Calculated properties

| formula | case | method | remark | result |
|---|---|---|---|---|
| initially bare RuAl(110), after adsorbing 16.0 N per nm² | 1.00 nm² cell | r2SCAN+rVV10 | a rebuilt layer, which a real surface needn't reach; from a provisional projection; r2SCAN+rVV10's magnetism here may be an artefact | ⟨ICOHP⟩ of intact Al–Ru back bonds before modification (lifted surface Al bearing 3 added N) -2.08 eV; mean ICOHP of unbroken Al–Ru backbonds after surface modification (lifted surface Al bound to 3 added N) -0.70 eV |
| bare Ru(0001) following chlorine adsorption, 11.9 × 10¹⁴ cm⁻² Cl added | 0.76 nm² cell | r2SCAN+rVV10 | from a provisional projection | pre-modification mean ICOHP of the Ru-Ru back bonds that survive, at surface Ru that becomes bonded to 2 added Cl -1.57 eV; average back-bond ICOHP to Ru after surface modification (unbroken bonds, surface Ru with 2 added Cl) -1.45 eV |